| compound | space group | system | theory | result |
|---|---|---|---|---|
| Ni2Mn | I4_1/amd | - | r²SCAN | bulk modulus 174 GPa |
| Mg10Bi2Te7 | Imm2 | light: 520, lifetime: 1, gap: G0W0, bands: semilocal | G₀W₀@r2SCAN, with r2SCAN's spin-orbit correction | calculated bandgap of the PV cell absorber 2.43 eV |